Simulation summary

When Co3Ga9Gd2 (Cmcm) is calculated with r²SCAN+DMFT at 600 K with a fixed double counting, the relative resistivity variation (assumed scattering rate 1/τ → 0.1/τ) is 86 %. We ran r²SCAN+DMFT at 600 K with J = 0.5 eV and a fixed double counting on CoGaMn (I4mm) (j: 0.5, double counting: fixed, bands: r2scan, kelvin: 600) and found that its relative resistivity variation (assumed scattering rate 1/τ → 0.1/τ) is 18 %, its paramagnetic PF (DMFT, 600 K) is 0.0 μW/(cm K²) and its κ_el (DMFT, PM phase, T = 600 K) is 12.7 W/(m K). When Al3GaMn (Imma) is calculated with r²SCAN+DMFT at 600 K with a fixed double counting, the relative resistivity variation (assumed scattering rate 1/τ → 0.1/τ) is 69 %. When MnFe3Al4 (I4/mmm) (j: 1.0, double counting: fixed, bands: r2scan, kelvin: 600) is calculated with r²SCAN+DMFT at 600 K with J = 1 eV and a fixed double counting, the relative resistivity variation (assumed scattering rate 1/τ → 0.1/τ) is 34 %, the paramagnetic PF (DMFT, 600 K) is 0.0 μW/(cm K²) and the κ_el (DMFT, PM phase, T = 600 K) is 16.9 W/(m K). When AlCo3Mn2 (P-3m1) (double counting: fixed, bands: r2scan, kelvin: 600) is calculated with r²SCAN+DMFT at 600 K with a fixed double counting, the relative resistivity variation (assumed scattering rate 1/τ → 0.1/τ) is 3 %, the paramagnetic PF (DMFT, 600 K) is 0.7 μW/(cm K²) and the κ_el (DMFT, PM phase, T = 600 K) is 8.4 W/(m K). When Ga5Mn4Ru (P4/m) is calculated with r²SCAN+DMFT at 600 K with a fixed double counting, the relative resistivity variation (assumed scattering rate 1/τ → 0.1/τ) is 4 %, the paramagnetic PF (DMFT, 600 K) is 0.0 μW/(cm K²) and the κ_el (DMFT, PM phase, T = 600 K) is 8.1 W/(m K). We ran r²SCAN+DMFT at 600 K with a fixed double counting on hexagonal iron monogermanide and found that its relative resistivity variation (assumed scattering rate 1/τ → 0.1/τ) is 20 % and its κ_el (DMFT, PM phase, T = 600 K) is 14.4 W/(m K). When AlCoNi6 (Fm-3m) (j: 1.08, double counting: fixed, bands: r2scan, kelvin: 600) is calculated with r²SCAN+DMFT at 600 K with J = 1.08 eV and a fixed double counting, the relative resistivity variation (assumed scattering rate 1/τ → 0.1/τ) is 31 % and the κ_el (DMFT, PM phase, T = 600 K) is 31.7 W/(m K). When CoTc8 (I4/mmm) is calculated with r²SCAN+DMFT at 600 K with a fixed double counting, the relative resistivity variation (assumed scattering rate 1/τ → 0.1/τ) is 68 %. We ran r²SCAN+DMFT at 600 K on NaO2Ru (C2/m) and found that its relative resistivity variation (assumed scattering rate 1/τ → 0.1/τ) is 33 % and its κ_el (DMFT, PM phase, T = 600 K) is 1.5 W/(m K). We ran r²SCAN+DMFT at 600 K with a fixed double counting on Heusler Co2MnSb (Fm-3m) and found that its relative resistivity variation (assumed scattering rate 1/τ → 0.1/τ) is 29 %, its paramagnetic PF (DMFT, 600 K) is 8.3 μW/(cm K²) and its κ_el (DMFT, PM phase, T = 600 K) is 9.1 W/(m K). When cubic perovskite SrFeO3 (Pm-3m) (double counting: following, bands: pbesol, kelvin: 600) is calculated with PBEsol+DMFT at 600 K, the relative resistivity variation (assumed scattering rate 1/τ → 0.1/τ) is 5 %, the paramagnetic PF (DMFT, 600 K) is 0.0 μW/(cm K²) and the κ_el (DMFT, PM phase, T = 600 K) is 3.0 W/(m K). We ran r²SCAN+DMFT at 600 K with a fixed double counting on D019 Fe3Ge (P63/mmc) and found that its relative resistivity variation (assumed scattering rate 1/τ → 0.1/τ) is 7 %, its paramagnetic PF (DMFT, 600 K) is 0.0 μW/(cm K²) and its κ_el (DMFT, PM phase, T = 600 K) is 12.6 W/(m K). When Sc5TiN6 (C2/m) is calculated with r²SCAN+DMFT at 600 K, the relative resistivity variation (assumed scattering rate 1/τ → 0.1/τ) is 89 %. When Fe3Co5 (Cmmm) (j: 0.3, double counting: fixed, bands: r2scan, kelvin: 600) is calculated with r²SCAN+DMFT at 600 K with J = 0.3 eV and a fixed double counting, the relative resistivity variation (assumed scattering rate 1/τ → 0.1/τ) is 60 %. When Co15Ga2Pr2 (R-3m) is calculated with r²SCAN+DMFT at 600 K with a fixed double counting, the relative resistivity variation (assumed scattering rate 1/τ → 0.1/τ) is 19 % and the κ_el (DMFT, PM phase, T = 600 K) is 15.7 W/(m K). We ran r²SCAN+DMFT at 600 K with a fixed double counting on Co8TaZr3 (R3m) and found that its relative resistivity variation (assumed scattering rate 1/τ → 0.1/τ) is 78 %. We ran r²SCAN+DMFT at 600 K with U = 6.3 eV, J = 0.4 eV and a fixed double counting on BeFe2 (I4/mcm) (u: 6.3, j: 0.4, double counting: fixed, bands: r2scan, kelvin: 600) and found that its relative resistivity variation (assumed scattering rate 1/τ → 0.1/τ) is 61 %. When Co2Ge2Th (I4/mmm) is calculated with r²SCAN+DMFT at 600 K with a fixed double counting, the relative resistivity variation (assumed scattering rate 1/τ → 0.1/τ) is 66 %. When Ga3Mn5 (Cmmm) is calculated with r²SCAN+DMFT at 600 K with a fixed double counting, the relative resistivity variation (assumed scattering rate 1/τ → 0.1/τ) is 0.00 %, the paramagnetic PF (DMFT, 600 K) is 0.1 μW/(cm K²) and the κ_el (DMFT, PM phase, T = 600 K) is 7.6 W/(m K). We ran r²SCAN+DMFT at 600 K with a fixed double counting on Fe4Ge2Ho (P42/mnm) and found that its relative resistivity variation (assumed scattering rate 1/τ → 0.1/τ) is 6 % and its κ_el (DMFT, PM phase, T = 600 K) is 8.7 W/(m K). We ran r²SCAN+DMFT at 600 K with a fixed double counting on Fe5Al6 (Immm) and found that its relative resistivity variation (assumed scattering rate 1/τ → 0.1/τ) is 13 %, its paramagnetic PF (DMFT, 600 K) is 1.0 μW/(cm K²) and its κ_el (DMFT, PM phase, T = 600 K) is 10.5 W/(m K). We ran r²SCAN+DMFT at 600 K with a fixed double counting on CoFe8 (I4/mmm) and found that its relative resistivity variation (assumed scattering rate 1/τ → 0.1/τ) is 11 %, its paramagnetic PF (DMFT, 600 K) is 0.0 μW/(cm K²) and its κ_el (DMFT, PM phase, T = 600 K) is 20.8 W/(m K). We ran r²SCAN+DMFT at 600 K with a fixed double counting on Fe12Mn17 (I-43m) and found that its relative resistivity variation (assumed scattering rate 1/τ → 0.1/τ) is 2 %, its paramagnetic PF (DMFT, 600 K) is 0.2 μW/(cm K²) and its κ_el (DMFT, PM phase, T = 600 K) is 11.2 W/(m K).